Calculated properties

Crystal	Symmetry	System	Theory	Remark	Result
polar orthorhombic (Pca21) ZrO2 with Lu on 6.25% of the cation sites and compensating vacancies on 1.56% of the O sites	-	(111) film at -2% biaxial strain, one quasi-random Zr30Lu2O63 cell, uniform polarization reversal through the tetragonal structure	r2SCAN	the same calculation in r2SCAN+rVV10 missed its lab check; probably an upper bound; real films switch at far lower fields	intrinsic coercive field from the path's steepest slope (forward) 6.5 MV/cm; intrinsic coercive field from the path's steepest slope (backward) 5.8 MV/cm
gaseous SbCl3(PMe3)	-	name: trichloro(trimethylphosphine)antimony	binary-encounter-Bethe (BEB) theory on G0W0 levels//ωB97X-D3(BJ)	not checked against measurements	electron energy at the peak of the ionization cross section 65 eV
4H-SiC	-	F_i–Mg_Si center, 4H polytype, charge 0, spin 1/2, on the quasi-cubic site of Si, about Cs symmetry, nucleus: Mg with 1 F at 1.79 Å, 4 C at 2.02 to 2.29 Å and 3 Si at 2.56 to 2.64 Å, part of the defect, 2.19 Å from the atom with the most spin	HSE06	-	quadrupole coupling eQVzz/h of ²⁵Mg -17.6 MHz; field-gradient asymmetry η 0.34; net spin on the atom (in its Voronoi cell) 0.044 electrons; net p spin on the atom (in its PAW sphere) 0.014 electrons; net d spin on the atom (in its PAW sphere) 0.005 electrons
MgZn7Se8	F-43m	P_Se center, ordered alloy, 16e Wyckoff site, mixed Zn3Mg1 coordination shell, average bond length 2.47 Å	DD-RSH-CAM	a lower state may be missing; this method missed its lab check on levels	emission width at 300 K (electron capture at charge 0) 0.40 eV
orthorhombic Hf0.5Zr0.5O2 capacitor with W(001) electrodes	-	O atom (bonded to 2 Zr at 2.17 to 2.28 Å, 1 Hf at 2.21 Å and 1 La at 2.54 Å; bonded to the added La; 4.0 Å into the orthorhombic Hf0.5Zr0.5O2 from the electrode's outer plane that the polarization points towards) at La on Hf's site (2.4 Å into the orthorhombic Hf0.5Zr0.5O2 from the electrode's outer plane that the polarization points towards) in a stack	r2SCAN ΔSCF	atoms' shifts narrowly missed their lab check; one small model of the interface	core-level O 1s binding-energy shift (relative to the same atom without the defect) -0.23 eV
bare anatase TiO2(101) slab	-	ordered monolayer of the phosphonic acid C12H24F3O3P (R-PO(OH)2 → RPO3H* + H*, R = 12,12,12-trifluorododecyl, H* on a surface anion), 3.88 molecules/nm², 3 per cell	rev-vdW-DF2	not checked against measurements; protons moved, so the layer isn't quite the equation's product	reaction energy per molecule (from the uncoated surface and the gas, negative if favourable) -3.01 eV; reaction energy per area (from the uncoated surface and the gas, negative if favourable) -11.7 eV/nm²
TaN	P-6m2	substrate-free layer, 1.3 nm thick, parallel to the (0001) plane, 9-atomic-layer slab, Ta termination on both surfaces, ordered O overlayer adsorbed on the upper one at a coverage of 6.7 atoms/nm², 300 K, current ∥ [1-100]	PBEsol on rescaled r2SCAN geometries	not checked against measurements; a slightly lower magnetic state may exist	ballistic conductance per width 7.64 G₀/nm; ballistic conductance per cross-sectional area 0.458 ×10¹⁵ S/m²; ratio to the bulk's ballistic conductance per area 9.87; ratio to the bulk's conductivity (at the same constant relaxation time) 9.28
hydrogenated a-Si containing 10 atomic percent hydrogen (represented by H12Si108)	-	reaction Si-Si + CH3OH → Si-OCH3 + H-Si of one molecule with one Si-Si bond, typical single bond, r = 2.29 Å, attacked Si (2 H, 2 Si), leaving Si (4 Si, at 101°, 103° and 132° to the bond)	r2SCAN on r2SCAN+rVV10 geometries	the same calculation in r2SCAN+rVV10 missed its lab check on reaction energies; a learned potential made the glass; other bonds change too; some cells of the glass have a lower form; the attacked bond doesn't fully break	reaction energy (from the free gas and the empty glass, negative if favourable) 2.17 eV
amorphous In-Ga-Zn oxide (In:Ga:Zn = 1:4:1)	-	In atom (bonded to 5 O at 2.01 to 2.19 Å), defect-free, quenched sample 3	r2SCAN with semicore states	such values missed their lab check, which had only other elements; a learned potential made the glass	quadrupole coupling C_Q of ¹¹⁵In 313 MHz
monoclinic HfO2	P21/c	S_O–Nb_Hf center, lowest-energy structure taken separately for each charge	r2SCAN	not checked against measurements	relaxation volume (charge +1, Fermi level at the valence band top) -0.3 Å³; relaxation volume (charge +1, Fermi level at the conduction band bottom) 0.6 Å³; slope of the formation energy with tensile biaxial strain in the (001) plane (charge +1, Fermi level at the valence band top) -187 meV/%; slope of the formation energy with tensile strain under uniaxial stress along [100] (charge +1, Fermi level at the valence band top) 44 meV/%
dissociation of adsorbed CH3CH(CH3)NCHCH3 into adsorbed CH3CH(CH3)NCCH3 and H on the Co/Si-terminated CoSi2(110) surface	-	-	rev-vdW-DF2	not checked against measurements	reaction energy (each species adsorbed separately) -0.07 eV
SnO2 (P42/mnm) doped on the O site at an atomic ratio I/(I+O) of 2.08% (1.1×10²¹ cm⁻³)	-	periodic array of neutral dopants, undoped r2SCAN lattice, site symmetry m, no SOC	TASK on r2SCAN geometries	the same calculation in HSE06 missed its lab check; another form is close in energy, and other methods may prefer it	calculated change in the band gap (undoped host with as many electrons in jellium) -0.021 eV; rise of the absorption edge (undoped host with as many electrons in jellium) 1.390 eV; optical effective mass (undoped host with as many electrons in jellium) 0.412 m_e; unscreened plasma energy (undoped host with as many electrons in jellium) 1.96 eV